According to PET-OMat-S (machine-learned potential), cubic FeCo₃N₄ (space group #215) has a K0 of 254 GPa.
At the PBEsol level, trigonal Ru₃Pt₂Ni (space group #156) shows a K0 of 301 GPa.
At the MACE-MPA-0 (machine-learned potential) level, orthorhombic MnCo₂Ni₅ (space group #42) shows a K0 of 186 GPa.
At the r2SCAN level, triclinic YSe₂ (space group #2) shows a K0 of 63 GPa.